Computed values

Crystal, Symmetry, Theory, Result
monoclinic ordered TiSe1.5S0.5, "Pm, No. 6", r2SCAN+rVV10, Ti 3d PDOS at EF (states/eV/Ti atom) 0.25; Se 4p PDOS at EF (states/eV/Se atom) 0.062; S 3p PDOS at EF (states/eV/S atom) 0.047
monoclinic Na3RhO4, "P2/c, No. 13", r2SCAN, Rh 4d PDOS at EF (states/eV/Rh atom) 0.77; O 2p PDOS at EF (states/eV/O atom) 0.21
tetragonal HfRhCuZn, "I-4m2, No. 119", r2SCAN, Hf 5d PDOS at EF (states/eV/Hf atom) 0.33; Rh 4d PDOS at EF (states/eV/Rh atom) 0.21; Cu 3d PDOS at EF (states/eV/Cu atom) 0.11; Zn 3d PDOS at EF (states/eV/Zn atom) 0.007
ZrMnNiAl5, I4mm, r2SCAN, Zr 4d PDOS at EF (states/eV/Zr atom) 0.68; Mn 3d PDOS at EF (states/eV/Mn atom) 1.66; Ni 3d PDOS at EF (states/eV/Ni atom) 0.75; Al 3p PDOS at EF (states/eV/Al atom) 0.20
orthorhombic Mg2AgSn2, "Cmmm, No. 65", r2SCAN, Ag 4d PDOS at EF (states/eV/Ag atom) 0.029; Sn 5s PDOS at EF (states/eV/Sn atom) 0.093; Sn 5p PDOS at EF (states/eV/Sn atom) 0.47
tetragonal TiMnGa5, "P4/mmm, No. 123", r2SCAN, Ti 3d PDOS at EF (states/eV/Ti atom) 0.92; Mn 3d PDOS at EF (states/eV/Mn atom) 0.69; Ga 4s PDOS at EF (states/eV/Ga atom) 0.036; Ga 4p PDOS at EF (states/eV/Ga atom) 0.17
orthorhombic EuPtIn4, "Cmcm, No. 63", r2SCAN, Eu 5d PDOS at EF (states/eV/Eu atom) 0.34; Eu 4f PDOS at EF (states/eV/Eu atom) 0.50; Pt 5d PDOS at EF (states/eV/Pt atom) 0.17; In 5s PDOS at EF (states/eV/In atom) 0.059; In 5p PDOS at EF (states/eV/In atom) 0.25
trigonal MgNi2In2, "P-3m1, No. 164", r2SCAN, Ni 3d PDOS at EF (states/eV/Ni atom) 0.49; In 5s PDOS at EF (states/eV/In atom) 0.055; In 5p PDOS at EF (states/eV/In atom) 0.36
Y6RhZn, I4/mmm, r2SCAN, Y 4d PDOS at EF (states/eV/Y atom) 0.69; Rh 4d PDOS at EF (states/eV/Rh atom) 0.32; Zn 3d PDOS at EF (states/eV/Zn atom) 0.009
Mg3Rh4Sn, P4/mmm, r2SCAN, Rh 4d PDOS at EF (states/eV/Rh atom) 0.43; Sn 5s PDOS at EF (states/eV/Sn atom) 0.040; Sn 5p PDOS at EF (states/eV/Sn atom) 0.23
orthorhombic Y2ScCu, "Pnma, No. 62", r2SCAN, Y 4d PDOS at EF (states/eV/Y atom) 0.39; Sc 3d PDOS at EF (states/eV/Sc atom) 0.53; Cu 3d PDOS at EF (states/eV/Cu atom) 0.046
tetragonal Ba2Pt3AgZn4, "P-4m2, No. 115", r2SCAN, Ba 5d PDOS at EF (states/eV/Ba atom) 0.46; Pt 5d PDOS at EF (states/eV/Pt atom) 0.22; Ag 4d PDOS at EF (states/eV/Ag atom) 0.035; Zn 3d PDOS at EF (states/eV/Zn atom) 0.006
Sr4SbAs2, I-42d, r2SCAN+rVV10, Sr 4d PDOS at EF (states/eV/Sr atom) 0.32; Sb 5s PDOS at EF (states/eV/Sb atom) 0.010; Sb 5p PDOS at EF (states/eV/Sb atom) 1.76; As 4s PDOS at EF (states/eV/As atom) 0.007; As 4p PDOS at EF (states/eV/As atom) 1.34
tetragonal La4YMg3, "P4/mmm, No. 123", r2SCAN, La 5d PDOS at EF (states/eV/La atom) 1.05; La 4f PDOS at EF (states/eV/La atom) 0.097; Y 4d PDOS at EF (states/eV/Y atom) 0.77
tetragonal Ba2Ti2O5, "P4/mmm, No. 123", r2SCAN+U, Ba 5d PDOS at EF (states/eV/Ba atom) 0.066; Ti 3d PDOS at EF (states/eV/Ti atom) 0.39; O 2p PDOS at EF (states/eV/O atom) 0.017
rhombohedral Hf2Ir3Si, "R-3m, No. 166", r2SCAN, Hf 5d PDOS at EF (states/eV/Hf atom) 0.53; Ir 5d PDOS at EF (states/eV/Ir atom) 0.31; Si 3p PDOS at EF (states/eV/Si atom) 0.24
tetragonal LuB4, "P4/mbm, No. 127", r2SCAN, Lu 5d PDOS at EF (states/eV/Lu atom) 0.20; Lu 4f PDOS at EF (states/eV/Lu atom) 0.003; B 2p PDOS at EF (states/eV/B atom) 0.051
orthorhombic Ti3Rh2Cu, "Cmmm, No. 65", r2SCAN, Ti 3d PDOS at EF (states/eV/Ti atom) 0.92; Rh 4d PDOS at EF (states/eV/Rh atom) 0.46; Cu 3d PDOS at EF (states/eV/Cu atom) 0.098
tetragonal Hf2NbAl, "P4/mmm, No. 123", r2SCAN, Hf 5d PDOS at EF (states/eV/Hf atom) 0.66; Nb 4d PDOS at EF (states/eV/Nb atom) 0.82; Al 3p PDOS at EF (states/eV/Al atom) 0.31
orthorhombic YPd5Au2, "Pbam, No. 55", r2SCAN, Y 4d PDOS at EF (states/eV/Y atom) 0.21; Pd 4d PDOS at EF (states/eV/Pd atom) 0.23; Au 5d PDOS at EF (states/eV/Au atom) 0.059
tetragonal FePt2Zn, "I4/mmm, No. 139", r2SCAN, Fe 3d PDOS at EF (states/eV/Fe atom) 0.30; Pt 5d PDOS at EF (states/eV/Pt atom) 0.10; Zn 3d PDOS at EF (states/eV/Zn atom) 0.007
tetragonal Cu5AuGa2, "I4/mmm, No. 139", r2SCAN, Cu 3d PDOS at EF (states/eV/Cu atom) 0.099; Au 5d PDOS at EF (states/eV/Au atom) 0.11; Ga 4s PDOS at EF (states/eV/Ga atom) 0.077; Ga 4p PDOS at EF (states/eV/Ga atom) 0.49
cubic Cu6MgO8, "Fm-3m, No. 225", r2SCAN, Cu 3d PDOS at EF (states/eV/Cu atom) 0.17; O 2p PDOS at EF (states/eV/O atom) 0.16
CuAu4, I4/mmm, r2SCAN, Cu 3d PDOS at EF (states/eV/Cu atom) 0.10; Au 5d PDOS at EF (states/eV/Au atom) 0.085